1. Y2MgAl2 (space group P4/mbm): DFT (r2SCAN) elastic constant (C11) 99.7 GPa, elastic constant (C12) 25.5 GPa, elastic constant (C13) 54.1 GPa, elastic constant (C33) 84.3 GPa, elastic constant (C44) 64.0 GPa, elastic constant (C66) 38.0 GPa